DFT results

Q: What does DFT (LDA) give for HfZrSe4 (Pc) (remark: doubtful: it includes the strain energy of another functional's geometry)?
A: The formation enthalpy is -1.27 eV per atom.

Task: estimate the MACE-MPA-0 (machine-learned potential) result for KCo<sub>2</sub>Zn<sub>9</sub> (P6/mmm).
Answer: B<sub>0</sub> 37 GPa

Q: What does MACE-MPA-0 (machine-learned potential) give for Fe<sub>2</sub>PtCo (Pmmm)?
A: The average volume per atom is 12.9 Å3/atom.

Q: What does rVV10 give for Co<sub>2</sub>NiIn (I4/mmm)?
A: The average DOS within approximately ±0.2 eV of the Fermi level is 1.335 states/eV per atom, the average electron speed at the Fermi level is 2.220 10⁵ m/s, the spin polarisation near the Fermi level is -73.22 % and the maximum atom-resolved spin moment is 1.440 μ_B.

Q: What does DFT-PBEsol give for FeMnPdNi (Pmmm) (lattice parameters set to FePtPdNi values)?
A: The magnetization M is 1.82 Bohr magnetons per atom.

Q: What does SevenNet-0 (machine-learned potential) give for SiCO<sub>4</sub> (P2<sub>1</sub>)?
A: The B<sub>0</sub> is 54 GPa.

Q: What does DFT-PBE give for Cs<sub>3</sub>NbAl<sub>2</sub>C<sub>3</sub> (P-62m) (remark: doubtful)?
A: The C<sub>44</sub> is 10.31 GPa, the ν (Hill average) is 0.333, the isotropic aggregate V<sub>P</sub> is 4.041 km s⁻¹, the polycrystalline transverse sound velocity is 2.021 km s⁻¹ and the θ<sub>D</sub> from elastic constants is 237.6 K.

Q: What does vdW-DF give for AuO<sub>2</sub> (gold dioxide) (Cmcm)?
A: The average volume per atom is 14.9 Å3/atom.

Q: What does SevenNet-0+D3(BJ) (machine-learned potential) give for WGe<sub>2</sub>SiO<sub>8</sub> (C2/m)?
A: The polycrystalline shear modulus in the Voigt-Reuss-Hill approximation is 106.5 GPa and the E<sub>VRH</sub> is 274.3 GPa.

Task: estimate the DFT-PBE result for Ir<sub>2</sub>GaPb (P-6m2).
Answer: average volume per atom 19.2 Å3/atom

Task: estimate the DFT-PBEsol result for SnSi<sub>3</sub>Se<sub>8</sub> (Pmmm).
Answer: formation enthalpy -0.09 eV per atom

Q: What does DFT-PBEsol give for Li<sub>2</sub>HgBi (F-43m) (remark: without LO-TO splitting)?
A: The highest Γ-point phonon frequency is 234 cm⁻¹.

Q: What does DFT-HSE06 give for alpha-gallium nitride?
A: The theoretical VBM–CBM gap is 3.23 eV.
Measurements on it find a band gap of 3.4 eV (bulk).

Q: What does DFT-PBE give for YCr4Si2 (P42/mnm)?
A: The cell parameter a is 7.060 Å and the unit cell dimension c is 4.025 Å.

Q: What does GW (G0W0 from PBE) give for MgCdSn2O6 (R3)?
A: The theoretical minimum direct band gap is 3.027 eV.

Task: estimate the SCAN result for Hg2SSe (R-3m).
Answer: average DOS within approximately ±0.2 eV of the Fermi level 0.461 states/eV per atom and average electron speed at the Fermi level 5.472 10⁵ m/s

Task: estimate the EAM (force field) result for FeCo<sub>3</sub> (Cmmm) (+1.5% axial strain in the [001] direction).
Answer: E(ε) − E(0) 0.751 meV/atom and longitudinal stress in uniaxial tension (+) or compression (−) 1.466 GPa

Task: estimate the r2SCAN+D3(BJ)-ATM result for C (carbon) (Cmcm).
Answer: theoretical VBM–CBM gap 3.07 eV
Measurements on C (diamond, Fd-3m) find a band gap of 5.4 eV (298 K).

Q: What does DFT-PBE give for Ta<sub>3</sub>VO<sub>8</sub> (P2/m) (+1% biaxial strain parallel to (001))?
A: The average volume per atom is 11.8 Å3/atom.

Q: What does r2SCAN+D3(BJ) give for HfZr<sub>3</sub>O<sub>8</sub> (P-42m)?
A: The softest optical mode frequency at q = 0 (negative if unstable) is 94.17 cm⁻¹, the average electronic part of the relative permittivity is 5.001, the static refractive index n(0) averaged over directions is 2.236 and the optical anisotropy Δn (n<sub>e</sub> − n<sub>o</sub>) is -0.119.

Task: estimate the DFT-PBEsol result for InGa<sub>4</sub>Al<sub>3</sub>Sb<sub>8</sub> (R3m) (+2.4% biaxial strain parallel to (10-10)).
Answer: unit cell dimension c 87.69 Å, calculated density 4.923 g/cc, mean nearest-neighbour distance 2.684 Å, minimum distance from Sb to its nearest neighbors 2.672 Å, d<sub>max</sub> from Sb to its first coordination shell 2.859 Å and relative change in the (10-10) interplanar spacing -1.568 %

Q: What does WC give for SmSbTe (P4/nmm)?
A: The magnetization M is 1.78 Bohr magnetons per atom.

Task: estimate the DFT-r2SCAN result for a sheet of FeS (remark: without LO-TO splitting).
Answer: highest Γ-point phonon frequency 424 cm⁻¹

Task: estimate the DFT-PBEsol result for AgLi3H8N4 (I-4) (-3% biaxial strain in the (001) plane).
Answer: cell parameter a 4.729 Å, unit cell dimension c 11.30 Å, calculated density 2.534 g/cc, mean nearest-neighbour distance 1.303 Å, minimum distance from Ag to its nearest neighbors 2.379 Å and d<sub>max</sub> from Ag to its first coordination shell 2.722 Å

Task: estimate the DFT-PBE result for BaNiOSe (Cmcm) (-0.5% axial strain in the [100] direction).
Answer: d<sub>max</sub> from Se to its first coordination shell 2.346 Å and strain averaged over the two transverse directions 0.141 %

Q: What does DFT-PBE give for NiRu (P4/mmm)?
A: The average volume per atom is 12.5 Å3/atom.

Q: What does PET-OMAD-S (machine-learned potential) give for In2GaP2Sb (P3m1)?
A: The C<sub>44</sub> is 21.50 GPa.

Task: estimate the SevenNet-l3i5 (machine-learned potential) result for AuCuSnBi (P3m1) (+2% biaxial strain parallel to (11-20)).
Answer: average volume per atom 23.1 Å3/atom

Task: estimate the DFT-PBEsol result for Mg5Zn2O7 (C2/m) (+1.5% uniaxial strain along [010]).
Answer: theoretical minimum direct band gap 3.545 eV

Task: estimate the DFT-HSE06 result for WVS₂Se₂ (P3m1, #156).
Answer: magnetization M 0.17 Bohr magnetons per atom

Q: What does DFT-PBEsol give for Nb7Fe6 (R-3m)?
A: The average DOS within approximately ±0.4 eV of the Fermi level is 1.169 states/eV per atom, the spin polarisation near the Fermi level is -14.23 % and the maximum atom-resolved spin moment is 1.112 μ_B.

Q: What does DFT (LDA) give for Sc2BiFeO6 (R3) (+4.5% biaxial strain in the (11-20) plane, other dimensions held)?
A: The maximum atom-resolved spin moment is 4.054 μ_B.